Calculated properties

Calculations on In2AlGaP3As in Cm (+1% biaxial strain in the (010) plane, other dimensions held) with PBEsol yield a lowest q = 0 optical phonon frequency ν_opt (minus sign if imaginary) of 62.86 cm⁻¹. With vdW-DF3-opt2, we obtain for orthorhombic AlZnTi in Immm, orthorhombic a density of states N(E) averaged over approximately EF ± 0.2 eV of 0.405 states/eV per atom. Calculations on monoclinic PtPdSr₂Sb₂ in Pc, monoclinic with PBEsol (remark: without LO-TO splitting) yield an ω_max(Γ) of 202 cm⁻¹. Calculations on tetragonal LiAu₄Ni in P4/mmm, tetragonal with PBEsol yield a density of states N(E) averaged over approximately EF ± 0.2 eV of 0.477 states/eV per atom. With MACE-MPA-0 (machine-learned potential), we obtain for orthorhombic PdTl₂ClBr₃ in Amm2, orthorhombic an arithmetic mean of the Voigt and Reuss shear moduli of 5.23 GPa, a Hill Young's modulus EH of 13.51 GPa, a Voigt-Reuss-Hill Poisson ratio ν_VRH of 0.293, a longitudinal wave velocity of the polycrystalline aggregate of 1.883 km s⁻¹, a transverse wave speed cT in a polycrystalline solid of 1.019 km s⁻¹ and a θD from the mean sound velocity of 101.4 K. Calculations on trigonal ZrHfO in P3m1, trigonal with PBEsol yield a calculated bandgap of 0.0 eV. With MACE-MPA-0 (machine-learned potential), we obtain for rhombohedral Au₃Sr₂Ge in R-3m, rhombohedral (remark: without LO-TO splitting) an ω_max(Γ) of 119 cm⁻¹. With PBEsol, we obtain for orthorhombic AgRu₅MoW in Amm2, orthorhombic a bulk modulus of 301 GPa. With r2SCAN, we obtain for orthorhombic TaCa₂NO₃ in Cmcm, orthorhombic a lowest q = 0 optical phonon frequency ν_opt (minus sign if imaginary) of -159.8 cm⁻¹. With HSE06+D3(BJ), we obtain for Zr2S3Se in C2/m a volume of 23 Å³/atom. Calculations on trigonal MoTaNb₄ in P-3m1, trigonal with HSE06 yield a calculated bandgap of 0.0 eV. Calculations on rhombohedral InTl₂ScCl₆ in R3, rhombohedral (+1.5% uniaxial strain along [1-100]) with MACE-MPA-0 (machine-learned potential) yield a strain-induced change in total energy of 0.283 meV per atom and a uniaxial stress (tension positive) of 0.178 GPa.